## orthorhombic W₆Se₃S in Amm2
HSE06 results
remark: doubtful: it includes the strain energy of another functional's geometry
excess enthalpy over a mechanical mixture of I4/mmm W₃S₂ and I4/mmm W₃Se₂: 44.59 meV per atom